Simulation summary

SrCa2In4O9 (space group R32); r2SCAN meta-GGA; heat of formation: -2.29 eV per atom
monoclinic GeSSe (space group P21/c); PET-MAD-S 1.6+D3(BJ) (machine-learned potential); heat of formation: -0.39 eV per atom
Y2Sc3SiTe5 (space group C2/m); r2SCAN+SOC (remark: doubtful: it includes the strain energy of another functional's geometry); heat of formation: -1.39 eV per atom
tetragonal Ti8FeCoRh2 (space group I4/mmm); SevenNet-0 (machine-learned potential); heat of formation: -0.46 eV per atom